Computed values

D019 MoCo3, (0001)-plane biaxial strain: +1% by HSE (remark: doubtful: the cells may be in different spin or electronic states, so their differences needn't come from the stated change) → density of electronic states g(E) within roughly 0.2 eV on either side of the Fermi level 0.511 states/eV per atom, spin polarization near EF 19.31 %